| Compound | Symmetry | System | lab value | Functional | Remark | Calculated bandgap [eV] |
|---|---|---|---|---|---|---|
| CrPTe3 | C2/m, monoclinic | -1% biaxial strain in the (001) plane | - | rev-vdW-DF2 | - | 0.00 |
| Cs2NiBi2 | Cmcm, orthorhombic | on the lattice of Cs2PdBi2 | - | TASK | - | 0.88 |
| La4TiPS2 | P2/m | - | - | HSE06 hybrid DFT | - | 0.00 |
| MnSeTe | P3m1 | - | - | r2SCAN meta-GGA | - | 0.00 |
| Hf2TiS6 | C2/m, monoclinic | - | - | MS-PBEl | - | 0.74 |
| LaY2ScP4 | Imma, orthorhombic | Imma order with 46% unlike pairs | - | SG4 | - | 0.00 |
| TlSe-type In0.5Ga0.5Se | I4/mcm, tetragonal | +2.4% biaxial strain in the (001) plane | - | HSE06 hybrid DFT | - | 0.33 |
| CaMnAsH | P4/nmm | at 5 GPa | - | PBEsol+SOC | - | 0.00 |
| Nb3GaN | Cmcm, orthorhombic | - | - | GGA-PBEsol | - | 0.00 |
| Pb5GeSe3S3 | P4/mmm, tetragonal | on the lattice of Pb5SnSe3S3 | - | HSE06 hybrid DFT | - | 0.79 |
| LaCuGe | P-6m2, hexagonal | +0.75% biaxial strain in the (0001) plane | - | WC | - | 0.00 |
| K2MnCl4Br2 | I4/mmm | +2.4% uniaxial strain along [001] | - | evGW0@r2SCAN | - | 3.27 |
| TiPdAu | I4mm | -3% uniaxial strain along [110] | - | SOGGA | - | 0.00 |
| C10H14O4Pt | P-1, triclinic | at 1.5 GPa | - | HSE06 hybrid DFT | - | 3.43 |
| C3FN | P21/m | at 3 GPa | - | DFT-LDA | - | 4.10 |
| ordered Ba0.5Sr0.5AuSF | P4mm, tetragonal | - | - | HSE06 hybrid DFT | - | 1.40 |
| NaAg2AlF6 | Fm-3m | - | - | DD-r2SCANH | - | 6.75 |
| Mo2Fe3Co | P63/mmc | - | - | PBEsol+DMFT | - | 0.00 |
| Pb7Bi2 | P-31m | -1.6% biaxial strain in the (0001) plane | - | DFT-LDA | - | 0.00 |
| Ta2Cr3C2N3 | P3m1 | -2.25% biaxial strain in the (0001) plane | - | rSCAN | - | 0.00 |
| C5FeO5 | C2/c, monoclinic | at 6 GPa | - | HSE06+D3 | - | 4.67 |
| C7H10O5 | P1, triclinic | - | - | evGW@r2SCAN | - | 9.13 |
| ordered Si0.5Ge0.5O2 | P21, monoclinic | - | - | DFT-LDA | - | 3.85 |
| Hf3PdO | Cmcm, orthorhombic | - | - | HISS | - | 0.00 |
| PbPd6Bi | P4/mmm | - | - | DFT-LDA | - | 0.00 |
| GaSb3S3Te3 | Pm, monoclinic | -1% uniaxial strain along [010] | - | GGA-PBEsol | - | 0.00 |
| ordered MgSb0.5As1.5 | Cmc21, orthorhombic | at 2 GPa | - | M08-HX | - | 3.13 |
| MnPdSb4 | P2/m, monoclinic | spins parallel | - | HSEsol | - | 0.00 |
| ordered Hf0.5Ti0.5GeO4 | I-4, tetragonal | - | - | DD-PBE0 | - | 4.33 |
| LiScPb2O6 | R3 | - | - | GW (G0W0 from PBEsol) | - | 1.93 |
| Tb2O3 | P-3m1 | +1% biaxial strain in the (0001) plane | unstrained Tb2O3 (Ia-3): band gap 3.8 eV | HSE06 hybrid DFT | doubtful | 4.35 |
| Na4Co3IrTe8 | R-3m, rhombohedral | on the lattice of Ag4Co3IrTe8 | - | r2SCAN+rVV10 | - | 0.00 |